Calculated properties

HSE06 on r2SCAN geometries predicts that a Zn atom (bonded to 4 O; to 5 O without the defect; 2.47 Å from the defect) at an O vacancy (charge +2; the missing O was bonded to 2 In, 1 Ga and 1 Zn; nearest metals In at 2.3 Å, Zn at 2.5 Å, In at 3.0 Å, Ga at 3.3 Å and Ga at 3.4 Å) in melt-quenched amorphous InGaZnO$_{4}$ (quench rate 270 K/ps) (remark: such values missed their lab check; a learned potential made the glass; includes a lasting rearrangement of the glass) has a zinc-67 quadrupolar coupling C_Q of -20.9 MHz.

r2SCAN ΔSCF on r2SCAN+rVV10 geometries gives a Cl atom (in Cl3Hf; bonded to Hf; accepting an H bond from O; one of 3 alike) of the adsorbed product of the step O-H* + HfCl4 → O-HfCl3* + HCl on α-quartz SiO2(10-10) with 7.6 vicinal silanols per nm² (coverage 0.76 per nm²) (remark: not checked against measurements; the product may have lower forms) a Cl 2p3/2 BE shift (reference: Cl attached to Hf in HfCl$_{4}$ vapor) of -1.61 eV, an initial-state part of BE(Cl 2p3/2) − BE(2p3/2 of Hf-bonded Cl in HfCl$_{4}$ gas) of -0.89 eV and a screening contribution to the Cl 2p3/2 binding energy shift with respect to Cl bound to Hf in gaseous HfCl$_{4}$ of -0.72 eV.